Task: estimate the r²SCAN molecular dynamics result for the recoil ejection of H from the surface of H/W(110) at a coverage of 14.2 atoms/nm² (kick along the outward normal to the H atom, which has 3 H-W bonds to the surface and is outermost, 0.85 nm² cell at 0 K) (remark: not checked against measurements).
Answer: residual outward E_k of escaped H (est., E_recoil = 3.294 eV) 0.08 eV and residual outward E_k of escaped H (est., E_recoil = 4.682 eV) 1.51 eV